According to DFT-PBEsol, W_4 cluster on the clean distorted cubic TaN(100) surface (remark: a soft, vacancy-free slab, unlike the real crystal; the same calculation in r2SCAN+rVV10 missed its lab check; reactions weren't searched for, so a lower one may exist) has an energy of a form that breaks surface bonds, relative to the lowest intact form of -0.66 eV.
According to r2SCAN+rVV10, an adsorbed Cu5 cluster on fully H-capped 4H-SiC(0001) (one Si–H bond per top-layer Si) (remark: this method missed its lab check; reactions weren't searched for, so a lower one may exist) has an energy of a form that breaks surface bonds, relative to the lowest intact form of -1.38 eV.
At the r2SCAN+rVV10 level, Rh 3-atom cluster on α-cristobalite SiO2(101) with 4.9 Cl per square nanometre (remark: this method missed its lab check; reactions weren't searched for, so a lower one may exist) shows an energy of a form that breaks surface bonds, relative to the lowest intact form of -3.28 eV.
At the r2SCAN+rVV10 level, Rh_5/(2×2)-O/Ru(0001) (θ_O = 0.25 ML, O at hcp sites) (remark: the slab's magnetism may be an artefact; this method missed its lab check; reactions weren't searched for, so a lower one may exist) shows an energy of a form that breaks surface bonds, relative to the lowest intact form of -1.00 eV.
At the r2SCAN+rVV10 level, adsorbed W cluster of size n = 4 on Cu(111) (remark: this method missed its lab check; reactions weren't searched for, so a lower one may exist) shows an energy of a form that breaks surface bonds, relative to the lowest intact form of -0.76 eV.
According to r2SCAN+rVV10, a cluster of 2 Co atoms on the bare monoclinic HfO2(-111) surface (remark: this method missed its lab check; reactions weren't searched for, so a lower one may exist) has an energy of a form that breaks surface bonds, relative to the lowest intact form of 0.07 eV.
According to r2SCAN+rVV10, a 5-atom Ta cluster on the hydroxylated α-Al2O3(0001) surface (bridging OH density 15.3 nm⁻²) (remark: this method missed its lab check; reactions weren't searched for, so a lower one may exist) has an energy of a form that breaks surface bonds, relative to the lowest intact form of -2.10 eV.
At the r2SCAN+rVV10 level, Ru_4 cluster on the clean TiC(100) surface (remark: this method missed its lab check; reactions weren't searched for, so a lower one may exist) shows an energy of a form that breaks surface bonds, relative to the lowest intact form of 1.93 eV.
At the r2SCAN+rVV10 level, a cluster of 6 Mo atoms on adsorbate-free Si(100) in the p(2×2) buckled-dimer reconstruction (remark: this method missed its lab check; reactions weren't searched for, so a lower one may exist) shows an energy of a form that breaks surface bonds, relative to the lowest intact form of -0.80 eV.
At the r2SCAN+rVV10 level, a 5-atom Ta cluster on TiN(111), with a full layer of O in the places of the next N (remark: an idealized termination; this method missed its lab check; reactions weren't searched for, so a lower one may exist) shows an energy of a form that breaks surface bonds, relative to the lowest intact form of -4.58 eV.
At the DFT-PBEsol level, Pd_2 on clean tetragonal W2N(001) (β-Mo2N structure) (remark: the surface is metastable, as it has a lower form; the same calculation in r2SCAN+rVV10 missed its lab check; reactions weren't searched for, so a lower one may exist) shows an energy of a form that breaks surface bonds, relative to the lowest intact form of -1.17 eV.
At the r2SCAN+rVV10 level, Mo_3 cluster on the clean GaN(10-10) surface (remark: this method missed its lab check; reactions weren't searched for, so a lower one may exist) shows an energy of a form that breaks surface bonds, relative to the lowest intact form of -0.84 eV.
According to r2SCAN+rVV10, a 2-atom Mo cluster on monolayer 1T-PtSe2 (remark: this method missed its lab check; reactions weren't searched for, so a lower one may exist) has an energy of a form that breaks surface bonds, relative to the lowest intact form of -3.51 eV.